Calculated properties

Cd2Hg3S6Zn (No. 156) / AM05 / calculated Eg (direct) 0.230 eV
GeO4Sc2 (No. 166), pressurized to 4.5 GPa / HSE06 / calculated Eg (direct) 3.193 eV
Cl (No. 64) / LDA (remark: doubtful: it relaxed to a cell whose proportions differ from the given one's by over 8%) / calculated Eg (direct) 1.849 eV
C6H16ClN (No. 159), pressurized to 2 GPa / CAM-B3LYP / calculated Eg (direct) 10.93 eV